Simulation summary

As1 Pt1 Sb1 [P2₁3]; r2SCAN; formation enthalpy -0.55 eV per atom